Simulation summary

DFT-r2SCAN gives Nb<sub>3</sub>Ag (#12) a volume of 17.9 Å³/atom.
DFT-r2SCAN predicts that NaTl<sub>7</sub>U<sub>2</sub>O<sub>10</sub> (#1) has a volume of 19.4 Å³/atom.
DFT-r2SCAN gives CsAlO(TeO<sub>3</sub>) (#33) a volume of 20.1 Å³/atom.
DFT-r2SCAN predicts that Th<sub>3</sub>AsN<sub>3</sub> (#12) has a volume of 20.7 Å³/atom.
DFT-PBEsol gives TaPd<sub>3</sub>Te (#38) a volume of 18.4 Å³/atom.
DFT-r2SCAN gives NbRuSi<sub>2</sub> (#71) a volume of 14.3 Å³/atom.
DFT-r2SCAN gives InSi18As6 (P-31m) a volume of 22.9 Å³/atom.
DFT-HSE06 predicts that Sc2Hf2O7 (C2221) has a volume of 11.9 Å³/atom.
DFT-r2SCAN predicts that AgF<sub>3</sub> (#15) has a volume of 14.3 Å³/atom.
r2SCAN+rVV10 predicts that RbKBa<sub>4</sub>O<sub>5</sub> (#10) has a volume of 21.9 Å³/atom.
DFT-r2SCAN gives Ti6Nb2N8Te (Cmmm) a volume of 12.7 Å³/atom.
DFT-r2SCAN predicts that Ba<sub>2</sub>Sr<sub>3</sub>BiCuTi<sub>5</sub>O<sub>18</sub> (#143) has a volume of 12.2 Å³/atom.